- a-InGaZnO4, Ga atom (bonded to 4 O; 2.05 Å from the defect) at an O vacancy (charge +2; the missing O was bonded to 2 In, 1 Ga and 1 Zn; nearest metals Ga at 2.1 Å, In at 2.4 Å, Zn at 2.6 Å, In at 2.8 Å and Zn at 3.2 Å): HSE06 on r2SCAN geometries (remark: such values missed their lab check; a learned potential made the glass; includes a lasting rearrangement of the glass) C_Q(⁷¹Ga) 19.6 MHz